With LDA, we obtain for tetragonal scandium indium nitride Sc₂InN₃ (I4/mmm) (under biaxial strain of +0.75% in the (001) plane) a volume of 11.5 Å³/atom.
With r²SCAN, we obtain for orthorhombic ordered Ba₂Zn₀.₅Cd₀.₅ (Cmmm) (-4.5% biaxial (001) strain at constant perpendicular cell length) (remark: without LO-TO splitting) a highest zone-center phonon frequency of 111 cm-1.